crystal; case; theory; remark; result
SiH3CH3(ads) → CH3(ads) + SiH3(ads) on Mo3Si(110) with Si termination; -; RPBE//rev-vdW-DF2; not checked against measurements; surface reaction energy ΔE, each adsorbate in its own cell 0.23 eV
Si0.5Ge0.5(100)-(2×1), with one Cl on each dimer atom; "etch step (*Si)SiCl3 → *SiCl + SiCl2(g) (SiCl2 leaving; once the site has reacted with 2 Cl2), periodic surface cell, 1.22 nm² in area"; HSE06-D3(BJ)//r2SCAN+rVV10; "not checked against measurements; includes the strain of a crowded layer; one random arrangement of the alloy"; "reaction energy with products at infinite separation, best site found 0.87 eV; reaction energy to the adsorbed products, before desorption 0.58 eV"
reaction SiCl* + H* → HCl* + Si* on Ni(111); -; optB88-vdW//rev-vdW-DF2; not checked against measurements; surface reaction energy ΔE, each adsorbate in its own cell 1.66 eV
hydrogen loss from adsorbed CH3CHCH (CH3CHCH* → CH2CHCH* + H*) on the Si/Ti-terminated C54-TiSi2(131) slab with bulk axes a < b < c; -; r2SCAN+rVV10//rev-vdW-DF2; not checked against measurements; surface reaction energy ΔE, each adsorbate in its own cell 0.14 eV